Simulation summary

| formula | symmetry | system | theory | remark | hydrogen adsorption energy ΔE_ads per adatom (referenced to ½ H2, negative if favorable, without zero-point correction) [eV] |
|---|---|---|---|---|---|
| TiSi2 | Fddd | free-standing 1.24 nm thick (010) film, with a the shortest axis and c the longest, 18 atomic layers, both faces Si-terminated and cut 0.72 Å above the next Ti layer, with 4.9 H atoms/nm² adsorbed in an ordered layer on the top face | r2SCAN | not checked against measurements | -0.40 |